Simulation summary

crystal  case  theory  remark  energy relative to the average of the two neighboring charge states (positive if this form is never stable) [eV]
amorphous InGaZnO4 of low density (4.75 g/cm³)  O vacancy (charge +1; the missing O was bonded to 1 In and 2 Ga; nearest metals In at 1.8 Å, Ga at 1.8 Å, Ga at 2.8 Å, Ga at 3.2 Å and Zn at 3.6 Å)  HSE  not checked against measurements; a learned potential made the glass  0.33
gallium zinc oxide (amorphous, 1 Ga per 1 Zn)  O vacancy holding one H (charge 0; as H on metal; the missing O was bonded to 1 Ga and 3 Zn; nearest metals Zn at 1.7 Å, Zn at 2.0 Å, Ga at 2.2 Å, Zn at 2.3 Å and Ga at 3.3 Å)  HSE  not checked against measurements; a learned potential made the glass  0.88
a-In–Ga–Zn–O with cation ratio In:Ga:Zn = 4:1:1  O vacancy (charge +1; the missing O was bonded to 4 In; nearest metals In at 1.8 Å, In at 2.1 Å, In at 2.2 Å, In at 2.6 Å and In at 3.6 Å)  HSE  not checked against measurements; a learned potential made the glass  0.80
gallium zinc oxide (amorphous, 5 Ga per 1 Zn)  O vacancy (charge +1; the missing O was bonded to 2 Ga and 2 Zn; nearest metals Ga at 2.0 Å, Ga at 2.1 Å, Zn at 2.5 Å, Zn at 2.7 Å and Ga at 3.1 Å)  HSE  not checked against measurements; a learned potential made the glass  0.39
a-In–Ga–Zn–O with cation ratio In:Ga:Zn = 1:2:1  O vacancy holding one H (charge 0; as H on metal; the missing O was bonded to 1 In and 2 Ga; nearest metals In at 1.5 Å, Ga at 1.8 Å, Zn at 2.3 Å, Ga at 2.8 Å and Zn at 3.7 Å)  HSE  not checked against measurements; a learned potential made the glass  1.96
indium zinc oxide (amorphous, 1 In per 1 Zn)  O vacancy (charge +1; the missing O was bonded to 3 In and 1 Zn; nearest metals In at 2.1 Å, In at 2.5 Å, Zn at 2.6 Å, In at 2.9 Å and Zn at 3.4 Å)  HSE  not checked against measurements; a learned potential made the glass; it may ionize in a larger cell  0.70
a-In–Ga–Zn–O with cation ratio In:Ga:Zn = 1:4:1  O vacancy (charge +1; the missing O was bonded to 1 In and 2 Ga; nearest metals In at 1.4 Å, Ga at 1.8 Å, Ga at 3.2 Å, Ga at 3.3 Å and Ga at 3.4 Å)  HSE  not checked against measurements; a learned potential made the glass  1.29
amorphous In-Ga oxide (In:Ga = 1:1)  O vacancy (charge +1; the missing O was bonded to 3 Ga; nearest metals Ga at 2.0 Å, Ga at 2.0 Å, Ga at 2.4 Å, In at 3.4 Å and Ga at 3.7 Å)  HSE  not checked against measurements; a learned potential made the glass; it may ionize in a larger cell  1.26
a-In–Ga–Zn–O with cation ratio In:Ga:Zn = 1:3:2  O vacancy holding one H (charge 0; as H on metal; the missing O was bonded to 1 In, 1 Ga and 1 Zn; nearest metals Zn at 1.8 Å, Ga at 1.8 Å, In at 2.5 Å, Ga at 3.1 Å and Zn at 3.2 Å)  HSE  not checked against measurements; a learned potential made the glass  0.78
a-In–Ga–Zn–O with cation ratio In:Ga:Zn = 3:1:1  O vacancy holding two H (charge +1; as two H on metals; the missing O was bonded to 1 In and 3 Zn; nearest metals Zn at 2.0 Å, Zn at 2.1 Å, In at 2.2 Å, Zn at 2.8 Å and Zn at 3.3 Å)  HSE  not checked against measurements; a learned potential made the glass; the structure isn't a minimum in HSE06  2.38
gallium zinc oxide (amorphous, 1 Ga per 2 Zn)  O vacancy (charge +1; the missing O was bonded to 3 Ga; nearest metals Ga at 1.6 Å, Ga at 1.9 Å, Ga at 2.4 Å, Zn at 3.5 Å and Zn at 3.7 Å)  HSE  not checked against measurements; a learned potential made the glass  1.51
a-In–Ga–Zn–O with cation ratio In:Ga:Zn = 2:3:1  O vacancy (charge +1; the missing O was bonded to 2 Ga and 1 Zn; nearest metals Ga at 1.8 Å, Zn at 2.1 Å, Ga at 2.2 Å, Zn at 2.8 Å and Ga at 3.2 Å)  HSE  not checked against measurements; a learned potential made the glass; it may ionize in a larger cell  0.68
Ga2O3 (amorphous)  O vacancy (charge +1; the missing O was bonded to 2 Ga; nearest metals Ga at 1.9 Å, Ga at 2.9 Å, Ga at 3.1 Å, Ga at 3.4 Å and Ga at 3.5 Å)  HSE  not checked against measurements; a learned potential made the glass  0.51
indium gallium oxide (amorphous, 2 In per 1 Ga)  O vacancy (charge +1; the missing O was bonded to 4 In; nearest metals In at 2.1 Å, In at 2.2 Å, In at 2.3 Å, In at 2.7 Å and Ga at 3.6 Å)  HSE  not checked against measurements; a learned potential made the glass  0.67
a-In–Ga–Zn–O with cation ratio In:Ga:Zn = 1:1:2  O vacancy (charge +1; the missing O was bonded to 1 In, 1 Ga and 2 Zn; nearest metals Zn at 1.9 Å, Zn at 1.9 Å, In at 2.2 Å, Ga at 2.9 Å and Ga at 3.6 Å)  HSE  not checked against measurements; a learned potential made the glass; it may ionize in a larger cell  0.48
amorphous In-Ga-Zn oxide (In:Ga:Zn = 3:1:2)  O vacancy (charge +1; the missing O was bonded to 2 In and 1 Ga; nearest metals Ga at 1.7 Å, In at 2.2 Å, In at 2.4 Å, Ga at 3.2 Å and Zn at 3.4 Å)  HSE  not checked against measurements; a learned potential made the glass; it may ionize in a larger cell  1.39